With r2SCAN+DMFT at 600 K with a fixed double counting, we obtain for FeCo$_3$B$_4$ (Pm) (remark: with mostly assumed scattering) a κ$_e$(600 K) from paramagnetic DMFT of 7.5 W m⁻¹ K⁻¹.